First-principles data

polar o-phase (Pca21) Hf0.5Zr0.5O2 (001) film with 6 layers of metal ions and vacuum on both sides, polar axis c, Hf and Zr in alternate planes, at -3% biaxial strain, with 1 × (OH⁻ added on the positive face and H⁺ added on the negative face) per 25 Å² cell by r2SCAN+rVV10 (remark: not checked against measurements; rough, as the bare film leaves this phase) => total-energy change per pair of compensating surface charges, relative to the bare film, with H2O consumed (negative if favored) -0.691 eV
substrate-free ZrO2 film 8 cation layers thick, cut parallel to the (100) plane of the tetragonal P42/nmc crystal, indexed on a 3.6 × 3.6 × 5.2 Å cell, with 1 H2O taken up on each face per 37 Å² cell by PBEsol on r2SCAN+rVV10 geometries (remark: the same calculation in r2SCAN+rVV10 missed its lab check; it may have no barrier to the lower form; rough, as the bare film leaves this phase; only metastable) => energy of adsorption on the initially bare film, per H2O (negative when energetically favoured) -1.196 eV
polar o-phase (Pca21) HfO2 (001) film with 6 layers of metal ions and vacuum on both sides, polar axis c, with 1 × (O replaced by N on the positive face and H⁺ added on the negative face) per 26 Å² cell by LDA on r2SCAN+rVV10 geometries (remark: not checked against measurements; rough, as the bare film leaves this phase) => ΔE per added surface charge pair vs. the bare slab (NH3 consumed, H2O released, ΔE < 0 is favorable) 2.416 eV